Calculated properties

Formula & System & Theory & Remark & Result \\
\hline
H$_2$ adsorbed on Si-terminated IrSi(011) (b < a < c) precovered with 12.7 F nm⁻² & periodic surface cell of 1.57 square nanometres & RPBE//rev-vdW-DF2 & the same calculation in rev-vdW-DF2 missed its lab check on clean surfaces; the surface itself rearranges; the layer rearranges into a lower form than its reference; an adsorbed state may be short-lived; the layer has a lower arrangement that the search missed; the search may have missed a lower arrangement of the layer; may include a further rebuilding of the surface; the layer is metastable & chemisorption or physisorption energy (negative if bound) 0.00 eV; shift in adsorption energy vs. the clean surface (positive if weaker) -0.02 eV \\
RhCl(CO)2 adsorbed on Si-terminated MnP-type RhSi(011) (axes b < a < c) precovered with 3.8 N(CH3)2 per nm² & periodic surface cell of 1.58 square nanometres & rev-vdW-DF2 & this method missed its lab check on clean surfaces & chemisorption or physisorption energy (negative if bound) -3.33 eV \\
4H-SiC & Ga$_\text{Si}$-Be$_\text{Si}$, 4H polytype, charge 0, spin 1/2, on the hexagonal site of Si and the hexagonal site of Si, about C1 symmetry, nucleus: Si with 4 C at 1.86 to 1.90 Å, 1.86 Å from the atom with the most spin & HSE06 & not fully relaxed; probably depends on the cell's size; the isotropic part lacks core polarization & smallest-magnitude principal value of the ²⁹Si hyperfine tensor 12.8 MHz; intermediate-magnitude principal value of the ²⁹Si hyperfine tensor 13.1 MHz; ²⁹Si principal hyperfine coupling constant of largest magnitude 13.7 MHz \\
gaseous SeCl(NH2) & name: amidochloroselenium & binary-encounter-Bethe (BEB) theory on G0W0 levels//ωB97X-D3(BJ) & this method missed its lab check & maximum total electron ionization cross section σ$_{max}$ 10.7 Å² \\